DFT results

PBEsol predicts that GB diffusion of H in the Σ5 (310)[001] symmetric tilt GB of fcc Cu (remark: the same calculation in r2SCAN missed its lab check) has an energy of the substitutional H above the most stable state of H there of 0.62 eV and an energy of the interstitial H above the most stable state of H there of 0.00 eV.